DFT results

119Sn Mössbauer spectroscopy of Pd6InSn in #123 was studied in r2SCAN meta-GGA, where its tin isomer shift referenced to SnO2 or CaSnO3 equals 1.67 mm/s, its QS(Sn) equals 0.04 mm/s, its electric field gradient (EFG) Vzz at tin nuclei equals -0.51 ×10²¹ V/m² and its EFG asymmetry parameter η at the Sn site equals 0.00.
Within r2SCAN meta-GGA, ZrNb3Zn8 in #156 is found to have a formation enthalpy of -0.24 eV per atom.
C3H3F3N4 in P21/c was studied in HSE06 hybrid DFT, where its theoretical smallest valence-to-conduction band separation at the same k-point equals 5.42 eV and its theoretical energy gap including spin-orbit interaction equals 5.42 eV.
Within r²SCAN+rVV10, elpasolite Cs2LiYBr6 is found to have a cell volume per atom of 32.9 Å³ per atom.
Hf2NbCu in #123 was studied in r2SCAN meta-GGA, where its unscreened intraband plasma energy equals 5.40 eV, its unscreened plasma energy (minimum over polarisation directions) equals 4.35 eV, its lowest plasmon frequency equals 18.77 eV, its plasmonic quality factor −ε1/ε2 at 633 nm equals 0.21, its percentage of solar radiation absorbed by an opaque slab equals 37 % and its VLT (10 nm film) equals 28 %.
MoMnCo4 in F-43m was studied in r2SCAN meta-GGA, where its DOS at EF equals 0.92 per eV per atom.
Zr6MnAu2 in P-62m was studied in r2SCAN meta-GGA, where its density ρ equals 8.97 g cm⁻³.
RbAlBr6 in #1 was studied in HSE06 hybrid DFT, where its theoretical smallest valence-to-conduction band separation at the same k-point equals 3.35 eV, its theoretical energy gap including spin-orbit interaction equals 3.21 eV and its theoretical direct gap Eg,dir with spin-orbit coupling included equals 3.31 eV.
Within r2SCAN meta-GGA, Ni3AlB in #194 is found to have an ε′(633 nm) of -2.6 and a dielectric loss factor ε″ at 633 nm wavelength of 8.4.
Within r2SCAN meta-GGA, Ag11Sb3 in #38 is found to have a nearest-neighbour Ag–Ag distance of 2.89 Å and an Ag–Sb nearest-neighbor distance of 2.96 Å.
Within r2SCAN meta-GGA, Y3MgPd3 in #63 is found to have a theoretical band-gap energy of 0.00 eV.
Within r²SCAN with spin–orbit coupling, Sr2ZnBi2 in Cmc21 is found to have a r2SCAN Eg w/ SOC of 0.00 eV.
Within r2SCAN meta-GGA, Mg8RhGe2 in C2/m is found to have an unscreened intraband plasma energy of 3.16 eV, an unscreened plasma energy (minimum over polarisation directions) of 2.21 eV, a lowest plasmon frequency of 13.15 eV, a percentage of solar radiation absorbed by an opaque slab of 41 %, a VLT (10 nm film) of 15 % and a width of the hyperbolic frequency range of 0.00 eV.
ScIrZn2 in Pmmn was studied in r2SCAN meta-GGA, where its ε′(633 nm) equals 17 and its dielectric loss factor ε″ at 633 nm wavelength equals 17.
Nb3Se3S in #176 was studied in r2SCAN meta-GGA, where its G equals 51.0 GPa, its Young modulus equals 128 GPa, its negative ratio of transverse to axial strain equals 0.25, its density ρ equals 6.21 g cm⁻³, its B equals 83.2 GPa and its elastic anisotropy (universal index) equals 0.30.
Nb2CoIr9 in #123 was studied in r2SCAN meta-GGA, where its resistivity–mean free path product along the worst axis equals 26.3 ×10⁻¹⁶ Ω m².